[r²SCAN+D3(BJ)-ATM] orthorhombic aluminium oxide (Pna2_1): calculated smallest direct gap = 6.052 eV; vs experiment: Al2O3 (α, R-3c): band gap 8.8 eV (300 K)